compound & space group & functional & remark & K/μ & compressional wave velocity [km/s] & transverse speed of sound [km/s] & average sound velocity [km/s] & Debye temperature θ$_{D}$ [K] & minimum lattice thermal conductivity κ$_{min}$ [W/(m·K)] \\
\hline
Ba$_{3}$P$_{2}$S$_{8}$ & #14 & r2SCAN+rVV10 & - & 1.81 & 4.16 & 2.34 & 2.61 & 263 & 0.57 \\
Mn$_{3}$B & #63 & r²SCAN & metallic, and in good metals electrons carry most of the heat & 0.96 & 6.29 & 4.16 & 4.55 & 614 & 1.7 \\
InSb$_{2}$S$_{4}$Cl & #12 & r2SCAN+rVV10 & - & 1.89 & 3.67 & 2.04 & 2.28 & 234 & 0.51 \\
MoPd$_{4}$Pt$_{4}$ & #139 & r²SCAN & metallic, and in good metals electrons carry most of the heat & 2.97 & 4.69 & 2.26 & 2.54 & 307 & 0.84 \\